Calculated properties

Task: estimate the r²SCAN result for an O atom (bonded to 1 In, 2 Ga and 1 Zn; 3.55 Å from the defect) at an O vacancy (charge 0; the missing O was bonded to 2 In, 1 Ga and 1 Zn; nearest metals In at 1.9 Å, Zn at 2.0 Å, Ga at 2.0 Å, In at 2.1 Å and Zn at 3.3 Å) in amorphous InGaZnO4 (remark: not checked against measurements; a learned potential made the glass; with the core hole its sign may differ).
Answer: initial-state O 1s core-level binding energy shift relative to the O average in the defect-free film 0.66 eV and O 1s binding energy shift without final-state effects, relative to the same atom in the absence of the defect -0.01 eV